Calculated properties

monoclinic Ti₂Hf₃S₄Se₆ [#8], atomically thin sheet, 1 layer thick / mBEEF / theoretical electronic band gap: 0.49 eV
monoclinic CuLaO₃ [#14], (001) surface plane, 12.5 Å thick film / HSE06 / ionization potential: 5.86 eV
westerveldite (FeAs), (001) surface plane, 8.9 Å thick film / HSEsol (remark: not the ground state) / average DOS within approximately ±0.2 eV of the Fermi level: 0.214 states/eV per atom / DOS spin polarization near EF: 42.11 % / largest on-site spin moment: 2.873 μ_B
monoclinic ordered Hf₀.₅Zr₀.₅Cl₄ [#3] / r²SCAN+D3(BJ) (remark: doubtful) / hole conductivity effective mass (directional harmonic mean): 1.944 m0